Relaxed structures from a DFT study of Cr on C's site in C (Fd-3m)

They can include metastable forms and reference structures, such as a clean host or a free molecule. Learned potentials proposed many of the starting structures, and made any amorphous part.

A periodic cell (C215Cr, net moment 2 μB), relaxed in HSE06:
216
Lattice="0 0 10.6793 0 -10.6793 0 10.6793 0 0" pbc="T T T"
C 4.144 -6.813 0.306
C 2.086 -4.756 0.306
C 0.441 -10.237 0.444
C 4.007 -10.238 0.443
C 7.571 -10.241 0.445
C 2.225 -8.464 0.445
C 5.813 -8.483 0.444
C 9.342 -8.458 0.444
C 0.435 -6.674 0.445
C 7.568 -6.676 0.443
C 5.794 -4.895 0.445
C 9.341 -4.893 0.443
C 0.417 -3.087 0.444
C 4.004 -3.105 0.445
C 7.567 -3.111 0.444
C 2.223 -1.331 0.443
C 5.788 -1.332 0.444
C 9.338 -1.329 0.445
C 6.689 -9.358 1.333
C 10.22 -9.358 1.337
C 3.115 -9.35 1.335
C 1.301 -7.599 1.348
C 4.929 -7.599 1.322
C 8.455 -7.567 1.335
Cr 3.115 -5.785 1.335
C 6.68 -5.785 1.335
C 10.229 -5.785 1.335
C 1.3 -3.97 1.322
C 4.929 -3.97 1.348
C 8.455 -4.003 1.335
C 3.115 -2.22 1.335
C 6.689 -2.211 1.337
C 10.22 -2.211 1.333
C 1.333 -0.445 1.335
C 4.897 -0.445 1.335
C 8.455 -0.445 1.335
C 2.223 -10.238 2.227
C 5.788 -10.237 2.225
C 9.338 -10.241 2.225
C 0.417 -8.482 2.226
C 4.004 -8.464 2.224
C 7.567 -8.458 2.225
C 5.794 -6.674 2.224
C 9.341 -6.676 2.227
C 0.435 -4.895 2.224
C 7.568 -4.893 2.227
C 2.225 -3.105 2.224
C 5.813 -3.087 2.226
C 9.342 -3.111 2.225
C 0.441 -1.332 2.225
C 4.007 -1.331 2.227
C 7.571 -1.329 2.225
C 2.086 -6.813 2.364
C 4.144 -4.756 2.364
C 1.329 -9.356 3.12
C 4.896 -9.348 3.116
C 8.453 -9.347 3.117
C 3.102 -7.599 3.149
C 6.678 -7.565 3.116
C 10.223 -7.57 3.121
C 1.3 -5.798 3.149
C 4.929 -5.771 3.149
C 8.455 -5.785 3.117
C 3.128 -3.97 3.149
C 6.686 -3.999 3.12
C 10.231 -4.004 3.116
C 1.334 -2.222 3.116
C 4.9 -2.214 3.12
C 8.456 -2.222 3.117
C 3.115 -0.445 3.117
C 6.677 -0.444 3.117
C 10.232 -0.446 3.117
C 0.441 -10.239 4.008
C 4.005 -10.237 4.008
C 7.564 -10.234 4.006
C 2.224 -8.482 4.033
C 5.785 -8.454 4.005
C 9.34 -8.458 4.008
C 0.417 -6.675 4.033
C 4.004 -6.674 4.014
C 7.567 -6.675 4.008
C 2.225 -4.895 4.014
C 5.813 -4.894 4.033
C 9.342 -4.894 4.008
C 0.445 -3.115 4.005
C 4.006 -3.087 4.033
C 7.569 -3.111 4.008
C 2.224 -1.332 4.008
C 5.788 -1.33 4.008
C 9.345 -1.335 4.006
C 3.113 -9.358 4.909
C 6.675 -9.345 4.895
C 10.232 -9.346 4.897
C 1.329 -7.57 4.906
C 4.896 -7.565 4.898
C 8.453 -7.567 4.897
C 3.115 -5.785 4.9
C 6.689 -5.783 4.909
C 10.22 -5.786 4.909
C 1.334 -4.004 4.898
C 4.9 -3.999 4.906
C 8.456 -4.003 4.897
C 3.117 -2.211 4.909
C 6.677 -2.223 4.897
C 10.234 -2.225 4.895
C 1.333 -0.446 4.897
C 4.897 -0.444 4.897
C 8.455 -0.445 4.896
C 2.224 -10.241 5.791
C 5.786 -10.234 5.784
C 9.344 -10.235 5.785
C 0.441 -8.458 5.789
C 4.005 -8.458 5.787
C 7.564 -8.456 5.784
C 2.223 -6.676 5.788
C 5.788 -6.675 5.787
C 9.338 -6.675 5.791
C 0.441 -4.894 5.787
C 4.007 -4.893 5.788
C 7.571 -4.894 5.791
C 2.224 -3.111 5.787
C 5.788 -3.111 5.789
C 9.345 -3.114 5.784
C 0.444 -1.335 5.784
C 4.005 -1.329 5.791
C 7.565 -1.334 5.785
C 1.333 -9.347 6.676
C 4.897 -9.347 6.673
C 8.455 -9.345 6.675
C 3.115 -7.567 6.675
C 6.677 -7.567 6.673
C 10.232 -7.567 6.676
C 1.333 -5.785 6.675
C 4.897 -5.785 6.675
C 8.455 -5.785 6.675
C 3.115 -4.003 6.675
C 6.677 -4.003 6.676
C 10.232 -4.003 6.673
C 1.333 -2.222 6.673
C 4.897 -2.222 6.676
C 8.455 -2.224 6.675
C 3.115 -0.445 6.675
C 6.676 -0.445 6.675
C 10.233 -0.445 6.675
C 0.444 -10.234 7.565
C 4.005 -10.241 7.558
C 7.565 -10.235 7.564
C 2.224 -8.458 7.562
C 5.788 -8.458 7.56
C 9.345 -8.456 7.565
C 0.441 -6.675 7.562
C 4.007 -6.676 7.561
C 7.571 -6.675 7.558
C 2.223 -4.893 7.561
C 5.788 -4.894 7.562
C 9.338 -4.894 7.558
C 0.441 -3.111 7.56
C 4.005 -3.111 7.562
C 7.564 -3.114 7.565
C 2.224 -1.329 7.558
C 5.786 -1.335 7.565
C 9.344 -1.334 7.564
C 3.117 -9.358 8.44
C 4.9 -7.57 8.443
C 3.115 -5.785 8.449
C 6.689 -5.786 8.44
C 10.22 -5.783 8.44
C 1.329 -3.999 8.443
C 3.113 -2.211 8.44
C 6.677 -9.346 8.452
C 10.234 -9.345 8.454
C 1.334 -7.565 8.451
C 8.456 -7.567 8.452
C 4.896 -4.004 8.451
C 8.453 -4.003 8.452
C 6.675 -2.225 8.454
C 10.232 -2.223 8.452
C 1.333 -0.444 8.452
C 4.897 -0.446 8.452
C 8.455 -0.445 8.453
C 2.224 -10.237 9.341
C 5.788 -10.239 9.341
C 9.345 -10.234 9.343
C 0.445 -8.454 9.345
C 4.006 -8.483 9.316
C 7.569 -8.458 9.341
C 2.225 -6.674 9.335
C 5.813 -6.675 9.316
C 9.342 -6.675 9.341
C 0.417 -4.894 9.316
C 4.004 -4.895 9.335
C 7.567 -4.894 9.341
C 2.224 -3.087 9.316
C 5.785 -3.115 9.345
C 9.34 -3.111 9.341
C 0.441 -1.33 9.341
C 4.005 -1.332 9.341
C 7.564 -1.335 9.343
C 4.9 -9.356 10.229
C 1.334 -9.348 10.233
C 8.456 -9.347 10.232
C 3.128 -7.599 10.2
C 6.686 -7.57 10.229
C 10.231 -7.565 10.233
C 1.301 -5.771 10.2
C 4.929 -5.798 10.2
C 8.455 -5.785 10.232
C 3.102 -3.97 10.2
C 6.678 -4.004 10.233
C 10.223 -3.999 10.229
C 1.329 -2.214 10.229
C 4.896 -2.222 10.233
C 8.453 -2.222 10.232
C 3.115 -0.445 10.232
C 6.677 -0.446 10.232
C 10.232 -0.444 10.232

A periodic cell (C215Cr, charge -1, net moment 1 μB), relaxed in HSE06:
216
Lattice="0 0 10.6793 0 -10.6793 0 10.6793 0 0" pbc="T T T"
C 4.14 -6.809 0.301
C 2.091 -4.76 0.301
C 0.443 -10.236 0.443
C 4.006 -10.236 0.443
C 7.571 -10.24 0.444
C 2.229 -8.458 0.444
C 5.81 -8.48 0.446
C 9.343 -8.457 0.443
C 0.442 -6.671 0.444
C 7.567 -6.676 0.443
C 5.788 -4.899 0.444
C 9.343 -4.894 0.443
C 0.42 -3.09 0.446
C 4.001 -3.112 0.444
C 7.567 -3.112 0.443
C 2.224 -1.333 0.443
C 5.788 -1.333 0.443
C 9.339 -1.329 0.444
C 6.688 -9.358 1.331
C 10.222 -9.358 1.336
C 3.115 -9.345 1.334
C 4.922 -7.592 1.317
C 8.455 -7.566 1.334
Cr 3.115 -5.785 1.334
C 6.675 -5.785 1.334
C 10.234 -5.785 1.334
C 1.308 -3.978 1.317
C 8.455 -4.004 1.334
C 3.115 -2.225 1.334
C 6.688 -2.212 1.336
C 10.222 -2.212 1.331
C 1.334 -0.445 1.334
C 4.896 -0.445 1.334
C 8.455 -0.445 1.334
C 1.308 -7.592 1.35
C 4.922 -3.978 1.35
C 2.224 -10.236 2.225
C 5.788 -10.236 2.224
C 9.339 -10.24 2.224
C 0.42 -8.48 2.222
C 4.001 -8.458 2.224
C 7.567 -8.457 2.224
C 5.788 -6.671 2.224
C 9.343 -6.676 2.225
C 0.442 -4.899 2.224
C 7.567 -4.894 2.225
C 2.229 -3.112 2.224
C 5.81 -3.09 2.222
C 9.343 -3.112 2.224
C 0.443 -1.333 2.224
C 4.006 -1.333 2.225
C 7.571 -1.329 2.224
C 2.091 -6.809 2.366
C 4.14 -4.76 2.366
C 1.331 -9.354 3.12
C 4.894 -9.345 3.113
C 8.453 -9.347 3.115
C 6.676 -7.563 3.113
C 10.225 -7.569 3.12
C 8.455 -5.785 3.115
C 6.685 -4 3.12
C 10.234 -4.006 3.113
C 1.337 -2.224 3.113
C 4.9 -2.215 3.12
C 8.456 -2.223 3.115
C 3.115 -0.445 3.115
C 6.677 -0.444 3.115
C 10.233 -0.447 3.115
C 3.096 -7.6 3.154
C 1.3 -5.804 3.154
C 4.93 -5.765 3.154
C 3.135 -3.97 3.154
C 0.442 -10.239 4.006
C 4.005 -10.237 4.007
C 7.564 -10.234 4.004
C 2.227 -8.484 4.036
C 5.784 -8.453 4.003
C 9.34 -8.458 4.006
C 0.416 -6.673 4.036
C 4.005 -6.674 4.015
C 7.567 -6.675 4.007
C 2.226 -4.895 4.015
C 5.815 -4.896 4.036
C 9.342 -4.895 4.007
C 0.447 -3.116 4.003
C 4.004 -3.086 4.036
C 7.569 -3.112 4.006
C 2.225 -1.333 4.007
C 5.788 -1.331 4.006
C 9.345 -1.336 4.004
C 3.112 -9.361 4.91
C 6.675 -9.344 4.893
C 10.233 -9.346 4.895
C 1.329 -7.571 4.907
C 4.895 -7.565 4.897
C 8.453 -7.566 4.896
C 3.115 -5.785 4.899
C 6.691 -5.782 4.91
C 10.219 -5.788 4.91
C 1.335 -4.005 4.897
C 4.901 -3.999 4.907
C 8.456 -4.003 4.896
C 3.118 -2.209 4.91
C 6.677 -2.223 4.895
C 10.235 -2.225 4.893
C 1.334 -0.447 4.896
C 4.897 -0.444 4.896
C 8.455 -0.445 4.894
C 2.225 -10.242 5.791
C 5.786 -10.234 5.783
C 9.344 -10.235 5.784
C 0.442 -8.458 5.789
C 4.006 -8.459 5.787
C 7.565 -8.456 5.783
C 2.223 -6.677 5.787
C 5.789 -6.675 5.787
C 9.337 -6.675 5.791
C 0.441 -4.894 5.787
C 4.007 -4.893 5.787
C 7.572 -4.895 5.791
C 2.225 -3.111 5.787
C 5.789 -3.111 5.789
C 9.345 -3.114 5.783
C 0.444 -1.335 5.783
C 4.005 -1.328 5.791
C 7.566 -1.334 5.784
C 1.333 -9.348 6.675
C 4.897 -9.348 6.672
C 8.455 -9.345 6.673
C 3.115 -7.567 6.673
C 6.678 -7.567 6.672
C 10.232 -7.567 6.675
C 1.333 -5.785 6.673
C 4.898 -5.785 6.673
C 8.455 -5.785 6.673
C 3.115 -4.003 6.673
C 6.678 -4.003 6.675
C 10.232 -4.003 6.672
C 1.333 -2.222 6.672
C 4.897 -2.222 6.675
C 8.455 -2.224 6.673
C 3.115 -0.445 6.673
C 6.676 -0.445 6.673
C 10.234 -0.445 6.673
C 0.444 -10.234 7.564
C 4.005 -10.242 7.556
C 7.566 -10.235 7.563
C 2.225 -8.459 7.56
C 5.789 -8.458 7.558
C 9.345 -8.456 7.564
C 0.441 -6.675 7.56
C 4.007 -6.677 7.559
C 7.572 -6.675 7.556
C 2.223 -4.893 7.559
C 5.789 -4.894 7.56
C 9.337 -4.895 7.556
C 0.442 -3.111 7.558
C 4.006 -3.111 7.56
C 7.565 -3.114 7.564
C 2.225 -1.328 7.556
C 5.786 -1.335 7.564
C 9.344 -1.334 7.563
C 3.118 -9.361 8.437
C 1.335 -7.565 8.45
C 4.901 -7.571 8.44
C 3.115 -5.785 8.447
C 6.691 -5.788 8.437
C 10.219 -5.782 8.437
C 1.329 -3.999 8.44
C 4.895 -4.005 8.45
C 3.112 -2.209 8.437
C 6.677 -9.346 8.452
C 10.235 -9.344 8.454
C 8.456 -7.566 8.451
C 8.453 -4.003 8.451
C 6.675 -2.225 8.454
C 10.233 -2.223 8.452
C 1.334 -0.444 8.451
C 4.897 -0.447 8.451
C 8.455 -0.445 8.453
C 2.225 -10.237 9.34
C 5.788 -10.239 9.341
C 9.345 -10.234 9.343
C 0.447 -8.453 9.344
C 4.004 -8.484 9.311
C 7.569 -8.458 9.341
C 2.226 -6.674 9.332
C 5.815 -6.673 9.311
C 9.342 -6.675 9.34
C 0.416 -4.896 9.311
C 4.005 -4.895 9.332
C 7.568 -4.895 9.34
C 2.227 -3.085 9.311
C 5.784 -3.116 9.344
C 9.34 -3.112 9.341
C 0.442 -1.331 9.341
C 4.005 -1.333 9.34
C 7.564 -1.336 9.343
C 4.9 -9.354 10.227
C 1.337 -9.345 10.234
C 8.456 -9.347 10.232
C 3.135 -7.6 10.192
C 6.685 -7.569 10.227
C 10.234 -7.563 10.234
C 1.3 -5.765 10.192
C 4.93 -5.804 10.192
C 8.455 -5.785 10.232
C 3.096 -3.97 10.192
C 6.676 -4.006 10.234
C 10.225 -4 10.227
C 1.331 -2.215 10.227
C 4.894 -2.224 10.234
C 8.453 -2.223 10.232
C 3.115 -0.445 10.232
C 6.677 -0.447 10.232
C 10.233 -0.444 10.232
